DFT results

r²SCAN+D3 gives KCu<sub>4</sub>AsS<sub>4</sub> (P2<sub>1</sub>) a calculated min. direct gap of 1.41 eV.